Relaxed structures from a DFT study of the gas-phase silylation Ru(acac)2(CO)2 + SiH2Cl2 → Ru(SiHCl2)(acac)(CO)2 + Hacac; Hacac: acetylacetone (enol), acac: acetylacetonate

They can include metastable forms and fragments. Learned potentials proposed many of the starting structures.

A free molecule (7 C, 2 Cl, 8 H, 4 O, 1 Ru and 1 Si atoms, singlet), relaxed in ωB97X-D3(BJ):
23
pbc="F F F"
Ru -1.676 0.447 0.198
C 1.06 -2.805 0.978
H 0.762 -3.377 0.086
H 2.147 -2.883 1.116
H 0.542 -3.248 1.841
C 0.601 -1.382 0.798
O -0.667 -1.235 0.75
C 1.542 -0.347 0.696
H 2.597 -0.616 0.739
C 1.219 1.017 0.625
C 2.312 2.052 0.628
H 3.306 1.616 0.791
H 2.101 2.801 1.406
H 2.295 2.572 -0.343
O 0.036 1.493 0.552
C -3.253 -0.55 0.015
O -4.204 -1.173 -0.1
C -2.582 2.045 -0.174
O -3.121 3.025 -0.406
Cl -0.85 -1.673 -2.525
Si -1.472 0.231 -2.045
H -2.672 0.482 -2.871
Cl -0.023 1.51 -2.756

The products' complex (12 C, 2 Cl, 16 H, 6 O, 1 Ru and 1 Si atoms, singlet), relaxed in ωB97X-D3(BJ):
38
pbc="F F F"
Ru -1.898 -0.008 -0.849
C -0.037 -1.83 2.64
H -0.027 -0.934 3.279
H 0.877 -2.415 2.804
H -0.912 -2.433 2.93
C -0.216 -1.418 1.2
O -1.174 -0.606 0.999
C 0.646 -1.94 0.22
H 1.424 -2.624 0.559
C 0.612 -1.638 -1.153
C 1.677 -2.202 -2.061
H 2.283 -1.367 -2.447
H 1.197 -2.69 -2.922
H 2.333 -2.917 -1.546
O -0.239 -0.893 -1.734
C 3.881 2.031 0.268
H 4.325 1.025 0.326
H 4.371 2.56 -0.564
H 4.067 2.568 1.207
C 2.419 1.906 -0.016
O 2.149 1.278 -1.144
C 1.436 2.387 0.823
H 1.723 2.893 1.744
C 0.049 2.18 0.527
C -1.007 2.583 1.516
H -1.858 3.033 0.984
H -0.622 3.28 2.272
H -1.367 1.668 2.013
O -0.291 1.628 -0.553
C -2.511 0.532 -2.533
O -2.869 0.854 -3.568
C -3.412 0.708 -0.026
O -4.338 1.127 0.498
Cl -4.997 -1.705 -1.897
Si -3.081 -1.948 -1.142
H 1.152 1.242 -1.226
H -2.435 -2.917 -2.059
Cl -3.33 -2.997 0.63
